Calculated properties

Q: What does PBEsol give for a (110) film of Sr2PdAg (about 13 Å thick, with Li for the outermost Ag)?
A: The avg. NN distance rNN is 3.078 Å, the vertical height h between the lowest and highest atoms is 11.11 Å and the separation between a replacement atom and the closest atom in the rest of the thin film is 3.172 Å.

Task: estimate the PBEsol result for FeCo2Se4(001) in C2/m (5.3 Å thin film).
Answer: avg. NN distance rNN 2.241 Å, film thickness measured between the outermost atomic centers 4.382 Å and smallest interatomic separation 2.221 Å

Task: estimate the r²SCAN result for CdZn2Se3(11-20) in P3m1 (4.1 Å thin film).
Answer: avg. NN distance rNN 2.411 Å, film thickness measured between the outermost atomic centers 2.773 Å and smallest interatomic separation 2.369 Å

Task: estimate the r²SCAN result for Mg3Sc3Pd2Au(10-10) in P-62m (6.2 Å thin film).
Answer: avg. NN distance rNN 2.679 Å, film thickness measured between the outermost atomic centers 4.618 Å and smallest interatomic separation 2.628 Å

Q: What does r²SCAN give for Ni2AgCuAl6(11-20) in P3m1 (6.2 Å thin film)?
A: The avg. NN distance rNN is 2.422 Å, the film thickness measured between the outermost atomic centers is 4.530 Å and the smallest interatomic separation is 2.354 Å.

Q: What does PBEsol give for SmNi2Ge2(100) in I4/mmm (8.1 Å thin film)?
A: The avg. NN distance rNN is 2.437 Å, the film thickness measured between the outermost atomic centers is 6.430 Å and the smallest interatomic separation is 2.293 Å.

Q: What does r²SCAN give for the (010) surface of TaW2Mo4 in Cm (7.9 Å film)?
A: The avg. NN distance rNN is 2.574 Å, the film thickness measured between the outermost atomic centers is 6.287 Å and the smallest interatomic separation is 2.450 Å.

Task: estimate the r²SCAN result for MgCu2In(110) in Fm-3m (4.4 Å thin film).
Answer: avg. NN distance rNN 2.657 Å, film thickness measured between the outermost atomic centers 2.797 Å and smallest interatomic separation 2.642 Å

Task: estimate the HSE06 result for the (11-20) surface of CsScS2 in P63/mmc (9.6 Å film).
Answer: avg. NN distance rNN 2.723 Å, film thickness measured between the outermost atomic centers 9.405 Å and smallest interatomic separation 2.436 Å

Q: What does r²SCAN give for the (010) surface of W2Si3Ge in Amm2 (6.9 Å film)?
A: The avg. NN distance rNN is 2.521 Å, the film thickness measured between the outermost atomic centers is 5.103 Å and the smallest interatomic separation is 2.466 Å.

Task: estimate the PBEsol result for a slab model of the (110) surface of ScAg8Zn2 (slab thickness of about 8 Å, indexed in the ordered cell, Ag atoms nearest the surface replaced with Cd).
Answer: avg. NN distance rNN 2.717 Å, vertical height h between the lowest and highest atoms 7.341 Å and separation between a replacement atom and the closest atom in the rest of the thin film 2.771 Å

Q: What does r²SCAN give for Co2ZnGe(110) in P4/mmm (8.0 Å thin film)?
A: The avg. NN distance rNN is 2.387 Å, the film thickness measured between the outermost atomic centers is 6.509 Å and the smallest interatomic separation is 2.304 Å.

Q: What does r²SCAN give for the (110) surface of Ti2ZnO in Cmcm (8.7 Å film)?
A: The avg. NN distance rNN is 2.135 Å, the film thickness measured between the outermost atomic centers is 7.596 Å and the smallest interatomic separation is 1.984 Å.

Q: What does PBEsol give for a slab model of the (11-20) surface of Co3Cu (approximately 7 Å thick, {110} in cubic notation, with silver replacing the outermost copper)?
A: The avg. NN distance rNN is 2.375 Å, the vertical height h between the lowest and highest atoms is 6.757 Å and the separation between a replacement atom and the closest atom in the rest of the thin film is 2.596 Å.

Task: estimate the r²SCAN result for MgSc3Zn(010) in Cmcm (9.5 Å thin film).
Answer: avg. NN distance rNN 2.936 Å, film thickness measured between the outermost atomic centers 7.029 Å and smallest interatomic separation 2.929 Å

Task: estimate the HSE06 result for Ca2ZrO4(010) in Pbam (19.6 Å thin film).
Answer: avg. NN distance rNN 2.149 Å, film thickness measured between the outermost atomic centers 18.36 Å and smallest interatomic separation 2.035 Å